{"formula": "methylated amorphous SiO2 (a model of SiOCH), with 2.8 Si-CH3 and 1.4 OH per nm²", "case": "reaction AsH3 → AsH2* + H* (with the H going to the surface's O, opening one of the surface's Si-O bonds), 1.45 nm² cell, gas at 10 Pa", "xc": "transition-state theory on r2SCAN+rVV10", "remark": "this method missed its lab check on sticking probabilities; a lower path may exist; one patch of a glass that a learned potential made; the slab may have a lower form; with estimated vibrations", "log10(A / s⁻¹) for the reaction from the adsorbed state at 250 °C": 11.0, "log10 k_fwd (k_fwd in s⁻¹, adsorbed reactant) at 250 °C": -14.3}